Calculated properties

DFT-PBEsol predicts that a (110) film of MoMnAs (about 8 Å thick (on the ordered crystal's own axes), with Cr for the outermost Mn) has a net magnetization of 0.3 μ_B/atom. SG4 predicts that Lu2AlGaC2 [Pm] has a volume per atom of 15 Å³ per atom. HISS predicts that the Mg6Pd2Zn (11-20) surface [P-3m1, trigonal] (4.6 Å thick film) has an electron work function of 3.5 eV. DFT-PBEsol predicts that the (100) surface of SrMg2Zn2 [I4/mmm] (11.0 Å film) has an electron work function of 3.4 eV.